Simulation summary

[r2SCAN+rVV10] amorphous ZrF4, reaction Zr* + 4 F* + 4 HNMe2(g) → Zr vacancy + Zr(NMe2)4(g) + 4 HF(g) at a top Zr atom (originally bonded to 6 F), 1.39 nm² cell (remark: this method missed its lab check on which materials etch; one site of one small amorphous model): ΔE_overall per atom removed = 7.89 eV
[HSE06 ΔSCF on r2SCAN geometries] amorphous multicomponent oxide with In, Ga and Zn cations in a mole ratio of 10:1:1, O atom (of a hydroxyl; neighbours Zn at 2.00 Å (which has 5 O), In at 2.24 Å (6 O), In at 2.32 Å (6 O); H at 0.990 Å; 0.99 Å from the defect) at interstitial H (charge +1; as a hydroxyl; nearest metals Zn at 2.5 Å, In at 2.8 Å, In at 2.9 Å, In at 3.0 Å and In at 3.0 Å) (remark: a learned potential made the glass; the structure isn't a minimum in HSE06; includes a lasting rearrangement of the glass; without the cell's charged background, about 0.2 eV higher per unit of positive charge): O 1s core-level shift (CLS) from the mean O binding energy in the pristine film = 1.33 eV
[r2SCAN+rVV10//rev-vdW-DF2] reaction Rh(cod)(Cp)* → Rh(cyclo[CH2CH2CHCHCH2CHCHCH])(Cp)* + H* on Rh(211) precovered with 7.9 NH per nm², 1.78 nm² cell, cod: 1,5-cyclooctadiene (remark: the same calculation in rev-vdW-DF2 missed its lab check on clean surfaces' barriers; any barrier to entering the layer is left out; the slab's lower magnetic state isn't used): E_TS relative to the gas-phase reactant = -0.09 eV
[ωB97M-V//ωB97X-D3(BJ)] the gas-phase abstraction Rh(EtCp)(cod) + H → Rh(cyclo[C(CHCH3)CHCHCHCH])(cod) + H2, cod: 1,5-cyclooctadiene: Eckart tunnelling factor κ at 100 °C for the highest TS = 3.1, Eckart tunnelling factor κ at 200 °C for the highest TS = 2, Eckart tunnelling factor κ at 300 °C for the highest TS = 1.6, Eckart tunnelling factor κ at 400 °C for the highest TS = 1.4
[rev-vdW-DF2] reaction Ru(dmbd)* → Ru(CH3C(CH)C(CH2)CH3)* + H* on Ru/Si-terminated CsCl-type RuSi(110) precovered with 14.4 Si per nm², 0.97 nm² cell, dmbd: 2,3-dimethylbutadiene (remark: this method puts whole depositions too far uphill; the surface itself rearranges; an adsorbed state may be short-lived): reaction energy E_rxn, non-interacting separate adsorbates = 0.51 eV
[RPBE on rescaled rev-vdW-DF2 geometries] interstitial O in the subsurface of Co/Si-terminated CoSi(100), O coverage 10.3 atoms/nm² (8 per cell), most weakly bound atom at its most stable site 2.15–4.3 Å below the surface, the rest staying adsorbed (remark: the same calculation in rev-vdW-DF2 missed its lab check on pure metals; reference state: metastable, as a structure with a displaced host atom lies lower): energy relative to adsorbed O = 2.79 eV
[r2SCAN with semicore states] amorphous multicomponent oxide with In, Ga and Zn cations in a mole ratio of 2:1:2, O atom (bonded to 2 In, 1 Ga and 1 Zn at 1.98 to 2.27 Å), non-defective cell, melt-quench realization 7 (remark: such values missed their lab check; a learned potential made the glass): ¹⁷O quadrupolar coupling constant C_Q = -2.19 MHz
[r2SCAN on HSE06 geometries] wurtzite AlN, (Hf_Al–V_Al) defect complex, charge +1, spin 3/2, about Cs symmetry, nucleus: Al with 4 N at 1.87 to 1.88 Å, 1.87 Å from the atom with the most spin, mean of 2 alike (remark: the ground state is unsure): ²⁷Al C_Q = -2.42 MHz, atomic spin population (Voronoi partitioning) = -0.002 electrons
[HSE06 on r2SCAN geometries] Si (Fd-3m), interstitial Ca at the perfect screw dislocation, Burgers vector 1/2⟨110⟩, line along ⟨110⟩, core structure: glide set, reconstructed with a double period, one defect per 15.4 Å of line (remark: the same calculation in r2SCAN missed its lab check): dislocation binding energy with the Fermi level at the middle of the band gap, positive if attractive, defect charge +2 in the bulk and +1 at the dislocation core = 2.13 eV, E_b to the dislocation (q = +2, E_b > 0 attractive) = 2.04 eV, E_b to the dislocation (q = +1, E_b > 0 attractive) = 2.47 eV
[ωB97X-D3(BJ)] the product complex of the gas-phase ligand exchange WHF5 + AlH3 → WH2F4 + AlH2F, singlet: S − ΣS(free reactants) at 298 K, 1 bar = -161.3 J/(mol K), length of the additional F-Al bond between the two reactants = 1.83 Å, Mayer bond order for the additional inter-reactant F-Al bond = 0.59, Hirshfeld fragment charge (first reactant) = -0.10 e
[HSE06 on r2SCAN geometries] amorphous ternary oxide containing indium and zinc in a mole ratio of 1 to 2, O atom (of a hydroxyl; neighbours Zn at 2.00 Å (which has 5 O), In at 2.15 Å (5 O); H at 0.987 Å; 0.99 Å from the defect) at an O vacancy holding two H (charge +2; as one H on metal and a hydroxyl; the missing O was bonded to 2 In and 1 Zn; nearest metals Zn at 1.9 Å, In at 2.0 Å, In at 2.0 Å, In at 3.2 Å and Zn at 3.9 Å) (remark: such values missed their lab check; a learned potential made the glass): ¹⁷O quadrupolar coupling constant C_Q = -4.86 MHz, EFG asymmetry parameter η = 0.72
[r2SCAN+rVV10] β-Si3N4(0001) with 6.0 NH2 and 6.0 NH per nm², reaction N-SiH2I* + NH2 → N-SiH2(NH2)* + I (ligand's substitution by a radical; following N-H* + SiH2I2 → N-SiH2I* + HI; the grafted Si is bonded to one NH of the surface), 1.50 nm² cell (remark: not checked against measurements; no saddle was found; the products apart lie too high, without the free I atom's spin-orbit coupling): overall energy barrier including desorption (largest rise from any state to a subsequent one) = 0.47 eV